First-principles data

## TaNb₂WP₄ in Pmm2, no. 25, neutral missing Nb atom (site 1 of 2), 32-atom simulation cell
r²SCAN+SOC results
remark: doubtful: the average over energy may be far from the value at the Fermi level itself, and can even change the other way
density of states within about 0.4 eV of the Fermi level: 0.324 states/eV per atom

## Ti12RuSi23 in P2
WC results
density of states within about 0.4 eV of the Fermi level: 0.432 states/eV per atom

## UAsS in I4/mmm, no. 139
PBEsol results
density of states within about 0.4 eV of the Fermi level: 1.713 states/eV per atom
spin polarisation near the Fermi level: 69.08 %
largest spin moment on one atom: 1.791 μB
experiment: UAsS (P4/nmm): ordered moment 1.14 μB (for U, neutron diffraction)

## CrRh₂Ni₅ in Pbam, no. 55
PBEsol results
density of states within about 0.4 eV of the Fermi level: 1.492 states/eV per atom

## Nb₃WAl₂C₂ in P3m1, no. 156
r2SCAN results
density of states within about 0.4 eV of the Fermi level: 0.357 states/eV per atom

## LaPd₈Ni₄ in I4/mmm, no. 139, neutral missing Ni atom, 26-atom simulation cell
r2SCAN results
density of states within about 0.4 eV of the Fermi level: 0.825 states/eV per atom
spin polarisation near the Fermi level: -55.85 %
net spin moment of the cell: 8.886 μB
largest spin moment on one atom: 1.040 μB

## HfTiS₂Se₂ in P2/m, no. 10, neutral missing Se atom, 24-atom simulation cell
LDA results
density of states within about 0.4 eV of the Fermi level: 0.497 states/eV per atom

## Ta₂V₃Ni in R3̄m, no. 166, substitutional Mo on the Ta site, 1 of 8 replaced
PBEsol results
density of states within about 0.4 eV of the Fermi level: 1.135 states/eV per atom

## MnFe₅Ni₆ in P4/mmm, no. 123, substitutional Pt on the Ni site (site 2 of 3), doped with 16.7% platinum
rev-vdW-DF2 results
density of states within about 0.4 eV of the Fermi level: 0.961 states/eV per atom
spin polarisation near the Fermi level: -15.27 %
net spin moment of the cell: 17.7 μB
largest spin moment on one atom: 2.586 μB

## CrAuSe₄ in P2/m, no. 10, substitutional Nb on the Cr site, 1 of 4 replaced
PBEsol results
remark: doubtful: the moment doesn't fit the electron count, so bands are partly filled on this k-mesh
density of states within about 0.4 eV of the Fermi level: 0.346 states/eV per atom
spin polarisation near the Fermi level: 2.67 %
net spin moment of the cell: 2.833 μB
largest spin moment on one atom: 2.650 μB

## La₂Rh₃AuSb₄ in P4̄m2, no. 115, neutral antisite Rh on the Sb sublattice (site 3 of 3), 30-atom simulation cell
r2SCAN results
density of states within about 0.4 eV of the Fermi level: 0.562 states/eV per atom

## Au₇In₆Sn₂ in R3, no. 146
HSE06 results
density of states within about 0.4 eV of the Fermi level: 0.325 states/eV per atom

## Ca5InGa2 in Fmmm, neutral Ca-on-In antisite, 32-atom cell
r²SCAN+SOC results
density of states within about 0.4 eV of the Fermi level: 0.775 states/eV per atom

## W₄CoCuAl₁₀ in P4/mmm, no. 123, substitutional Mo on the W site (next to 8 Al and 4 Co), doped with 6.25% molybdenum
r2SCAN results
density of states within about 0.4 eV of the Fermi level: 0.244 states/eV per atom
spin polarisation near the Fermi level: -45.31 %
net spin moment of the cell: 7.735 μB
largest spin moment on one atom: 1.736 μB

## PdSe2 in Pa-3, Al substituting for Pd, 1 in 8
vdW-DF3-opt2 results
density of states within about 0.4 eV of the Fermi level: 0.591 states/eV per atom

## TiV₂WSi₂ in Pm, no. 6
r2SCAN results
density of states within about 0.4 eV of the Fermi level: 0.658 states/eV per atom
shear modulus (Hill average): 57.02 GPa
Young's modulus (Hill average): 155.7 GPa
Poisson's ratio (Hill average): 0.366
longitudinal speed of sound in a polycrystal: 5.888 km/s
transverse speed of sound in a polycrystal: 2.710 km/s

## W4Mo3C7 in P-6m2
r2SCAN results
density of states within about 0.4 eV of the Fermi level: 0.176 states/eV per atom

## Pt₉CuSn₂ in P4/mmm, no. 123
r²SCAN+SOC results
density of states within about 0.4 eV of the Fermi level: 0.699 states/eV per atom

## PtV2Te6, sheet
PBEsol results
density of states within about 0.4 eV of the Fermi level: 0.617 states/eV per atom
spin polarisation near the Fermi level: -16.49 %
largest spin moment on one atom: 0.588 μB

## Sc₅Ti₃N₈ in R3̄m, no. 166, substitutional In on the Sc site (site 1 of 3), doped with 10% indium
HSE06 results
density of states within about 0.4 eV of the Fermi level: 0.201 states/eV per atom

## MgCu₂SnTe₄ in P4̄2m, no. 111, substitutional I on the Te site, 1 of 16 replaced
HSE06 results
remark: doubtful: the average over energy may be far from the value at the Fermi level itself, and can even change the other way
density of states within about 0.4 eV of the Fermi level: 0.091 states/eV per atom

## Zr₄InSiC₂ in P6̄m2, no. 187, neutral C self-interstitial, 32-atom simulation cell
rev-vdW-DF2 results
density of states within about 0.4 eV of the Fermi level: 0.348 states/eV per atom

## ordered Ta₂.₅Nb₀.₅Rh in P4̄m2, no. 115, neutral missing Ta atom (site 2 of 2), 32-atom simulation cell
BEEF-vdW results
density of states within about 0.4 eV of the Fermi level: 0.788 states/eV per atom

## ZrNi4Ga in F-43m, neutral Ga-on-Zr antisite, 24-atom cell
HISS results
density of states within about 0.4 eV of the Fermi level: 0.471 states/eV per atom